Calculated properties

Crystal & Space group & Case & Theory & Remark & Result \\
\hline
Hf0.5Zr0.5O2/SiO2 on Si(001) & - & O atom (bonded to 2 Si at 1.62 to 1.69 Å with an angle of 158°; 2.4 Å from the defect's centre; 2.2 Å into the amorphous SiO2 from the SiO2/Hf0.5Zr0.5O2 interface nearest the channel's lower face) at an O vacancy (charge 0; 0.1 Å into the amorphous Hf0.5Zr0.5O2 from the SiO2/Hf0.5Zr0.5O2 interface nearest the channel's lower face) in a stack & HSE06 ΔSCF & atoms' shifts narrowly missed their lab check; one small model of the interface & E_B(O 1s, with defect) − E_B(O 1s, same atom without defect) -0.77 eV \\
amorphous In2O3 & - & O atom (of a hydroxyl; neighbours In at 2.08 Å (which has 4 O), In at 2.31 Å (5 O); H at 0.968 Å; 0.97 Å from the defect) at interstitial H (charge -1; as a hydroxyl; nearest metals In at 2.7 Å, In at 2.8 Å, In at 2.9 Å, In at 3.2 Å and In at 3.7 Å) & LAK ΔSCF on r²SCAN geometries & a learned potential made the glass; metals trap two of the electrons, and in HSE06 such forms are almost never as stable as charge +1; without the cell's charged background, about 0.2 eV higher per unit of positive charge & O 1s core-level shift (CLS) from the mean O binding energy in the pristine film 1.05 eV \\
a-InZnO (In:Zn = 1:5) & - & O atom (neighbours Zn at 1.97 Å (which has 4 O), In at 2.07 Å (5 O), Zn at 2.08 Å (5 O)), no defects, quench #6 & LAK ΔSCF on r²SCAN geometries & not checked against measurements; a learned potential made the glass & O 1s core-level shift (CLS) from the mean O binding energy in the pristine film -0.53 eV \\
orthorhombic Hf₀.₅Zr₀.₅O₂(100)/amorphous Al₂O₃ stack & - & O atom (bonded to 1 Al at 1.76 Å, 1 Hf at 2.09 Å and 1 Zr at 2.12 Å; 5.1 Å from the defect's centre; 0.1 Å into the orthorhombic Hf0.5Zr0.5O2 from the interface) at interstitial O (charge 0; 4.1 Å into the amorphous Al2O3 from the interface) in a stack & HSE06 ΔSCF & atoms' shifts narrowly missed their lab check; one small model of the interface; the alloy is an ordered stand-in; a lower structure may be missing & O 1s core-level binding-energy shift relative to the mean line inside the defect-free orthorhombic Hf₀.₅Zr₀.₅O₂ 0.04 eV \\
amorphous mixed oxide of indium, gallium and zinc in the atomic proportions 2:1:3 & - & O atom (of a hydroxyl; neighbours In at 2.20 Å (which has 6 O), In at 2.20 Å (5 O), In at 2.48 Å (4 O); H at 0.967 Å; 0.97 Å from the defect) at interstitial H (charge -1; as a hydroxyl; nearest metals In at 2.5 Å, In at 2.5 Å, Zn at 2.9 Å, In at 2.9 Å and Zn at 3.0 Å) & HSE06 ΔSCF on r²SCAN geometries & a learned potential made the glass; metals trap two of the electrons, and in HSE06 such forms are almost never as stable as charge +1; includes a lasting rearrangement of the glass; without the cell's charged background, about 0.2 eV higher per unit of positive charge & O 1s core-level shift (CLS) from the mean O binding energy in the pristine film 1.43 eV \\
cubic scandium sesquioxide & Ia3̄ & vacancy–Al defect pair (V_O–Al_Sc), charge 0, on the Sc site with 6 O at 2.12 Å, atom: O with 1 Al at 1.97 Å and 3 Sc at 2.10 to 2.16 Å, 2.0 Å from the defect & PBEsol ΔSCF on r²SCAN geometries & such values missed their lab check & O 1s binding energy shift with respect to the pristine bulk -0.05 eV \\
a-InGaO (In:Ga = 1:1) & - & O atom (of a hydroxyl; neighbours Ga at 1.92 Å (which has 4 O), In at 2.17 Å (5 O); H at 0.974 Å; 0.97 Å from the defect) at interstitial H (charge -1; as a hydroxyl; nearest metals Ga at 2.4 Å, In at 2.7 Å, In at 2.8 Å, Ga at 3.0 Å and Ga at 3.1 Å) & HSE06 ΔSCF on r²SCAN geometries & a learned potential made the glass; it may ionize in a larger cell; metals trap two of the electrons, and in HSE06 such forms are almost never as stable as charge +1; without the cell's charged background, about 0.2 eV higher per unit of positive charge & O 1s core-level shift (CLS) from the mean O binding energy in the pristine film 1.65 eV \\
α-cristobalite SiO₂ (101) with silanol number α_OH = 4.9 nm⁻² (single silanols) & - & O atom (in C3H11AlNO3; bonded to O and Al; accepting an H bond from O) of the adsorbed product of the step O-AlH2(NMe3)* + O3 → O-AlH(NMe3)(OOOH)* (earlier: AlH3(NMe3) binds at O-H and loses H as H2), areal coverage of 0.61 per square nanometer & PBEsol ΔSCF on r²SCAN+rVV10 geometries & not checked against measurements; the product may have lower forms; less sure, as electrons probably drifted into a level that the hole pulls down & O 1s core-electron binding energy shift (ΔCEBE) relative to O bound to O in an isolated O₃ molecule -2.81 eV \\
HfO₂ on InGa₃Zn₂O₈ (both amorphous) & - & O atom (bonded to 3 Hf at 2.05 to 2.21 Å; 3.1 Å from the defect's centre; 3.4 Å into the amorphous HfO2 from the interface) at an O vacancy with added 2 F (charge 0; 1.4 Å into the amorphous HfO2 from the interface) in a stack & HSE06 ΔSCF & atoms' shifts narrowly missed their lab check; one small model of the interface; includes a wider rearrangement of the stack & E_B(O 1s, with defect) − E_B(O 1s, same atom without defect) -0.58 eV \\
SiO₂/Si(001) (model 3) & - & O atom (bonded to 2 Si at 1.62 to 1.64 Å with an angle of 144°; 4.1 Å from the defect's centre; 0.6 Å into the amorphous SiO2 from the interface) at a Si vacancy with added H (charge 0; spin moment 1 μB; 3.0 Å into the Si from the interface) in a stack & PBEsol ΔSCF on HSE06 geometries & atoms' shifts narrowly missed their lab check; one small model of the interface; the mean of any spin-split line; atoms move off their sites & O 1s chemical shift from the average binding energy in the bulk-like region of the amorphous SiO₂ in the absence of the defect -0.83 eV \\
amorphous mixed oxide of indium, gallium and zinc in the atomic proportions 5:1:6 & - & O atom (neighbours Zn at 1.98 Å (which has 4 O), In at 2.03 Å (6 O), In at 2.06 Å (5 O)), no defects, quench #5 & LAK ΔSCF on r²SCAN geometries & not checked against measurements; a learned potential made the glass & O 1s core-level shift (CLS) from the mean O binding energy in the pristine film -0.53 eV \\
amorphous SiO2 on amorphous InGaZnO4 (model 2) & - & O atom (bonded to 1 Ga at 1.82 Å, 1 Zn at 1.98 Å and 1 In at 2.05 Å; 2.1 Å from the defect's centre; 1.8 Å into the amorphous InGaZnO4 from the interface) at a Ga vacancy with added H (charge -2; 1.1 Å into the amorphous InGaZnO4 from the interface) in a stack & PBEsol ΔSCF on HSE06 geometries & atoms' shifts narrowly missed their lab check; one small model of the interface; includes a wider rearrangement of the stack; atoms move off their sites & E_B(O 1s, with defect) − E_B(O 1s, same atom without defect) -1.44 eV; initial-state contribution to the O 1s core-level shift relative to the same atom without the defect -1.50 eV; final-state contribution to the O 1s core-level shift relative to the same atom without the defect 0.06 eV \\